Q: What does r²SCAN give for CaLaCuSn in F-43m?
A: The average Bader volume per Ca atom is 15.1 Å3, the average Bader volume per La atom is 25.1 Å3, the average Bader volume per Cu atom is 27.4 Å3 and the average Bader volume per Sn atom is 40.3 Å3.